Compound  Space group  Case  Functional  Se p-projected share of the lowest unoccupied states of the isolated monolayer [%]
Bi2Pb2Se5  P-3m1, No. 164  orbitals: Bi Pb Se  r2SCAN+rVV10  4